When the calcium cadmium antimonide Ca2CdSb2 in Pnma is calculated with DFT-HSE06, the calculated band-gap energy is 0.69 eV.

When a neutral Ir vacancy defect (8-fold site) in La-Ir-Ga compound La3Ir3Ga2 in P21/m (pure-element reservoirs, 32-atom supercell) is calculated with DFT-PBEsol, the energy of formation is 1.23 eV.

We ran PBEsol+DMFT on K2NiF4-type O4Sr2V and found that its largest local d moment surviving at long times in the paramagnet is 0.698 μ_B and its largest instantaneous d-shell magnetic moment is 1.576 μ_B.

When the Mo-Ru-Ni compound Mo2Ru3Ni in P-6m2 is calculated with DFT-HSE06 (remark: doubtful: it includes the strain energy of another functional's geometry), the formation energy per atom is 0.11 eV atom⁻¹.

We ran MACE-MPA-0 (machine-learned potential) on the Zn-Cu-Ag compound ZnCu2Ag12 in Immm and found that its formation energy per atom is 0.03 eV atom⁻¹.

We ran DFT-HSE06 on the (11-20) surface of gold cobalt oxide AuCoO2 in R-3m (7.2 Å thick film) and found that its calculated band-gap energy is 0.62 eV.

When the (001) surface of SrZnGa2 in Cmcm (10.1 Å film) is calculated with DFT-HSE06, the DOS near EF (about ±0.2 eV) is 0.540 states/eV per atom.

We ran DFT-PBEsol on the (110) surface of TiFeCoSn in F-43m (6.3 Å film) (remark: doubtful) and found that its DOS near EF (about ±0.2 eV) is 0.857 states/eV per atom, its spin polarization around the Fermi energy is -29.02 % and its max. atomic spin moment ms is 1.294 μ_B.

We ran SevenNet-l3i5 (machine-learned potential) on an Ir atom occupying a Co lattice site (site 2 of 4) in cobalt silicide Co4Si5 in P21/m (1/16 substitution) and found that its ΔE_sub is -0.23 eV.

We ran DFT-HSE06 on the (100) surface of tin germanide SnGe2 in I-4m2 (6.3 Å layer with hydrogen surface passivation) and found that its calculated band-gap energy is 1.36 eV.

We ran optB86b-vdW on a Ge atom occupying an In lattice site (site 1 of 2) in yttrium scandium indium nitride Y3Sc3In2N8 in Pm (1/4 substitution) (remark: doubtful: the moment doesn't fit the electron count, so bands are partly filled on this k-mesh) and found that its net spin magnetization integrated over the cell is 0.875 μ_B and its max. atomic spin moment ms is 0.228 μ_B.

When an isolated sheet of MoS3SeW in Pm (number of layers: 1) is calculated with r2SCAN+rVV10 (remark: doubtful), the electron affinity (EA) is 4.20 eV.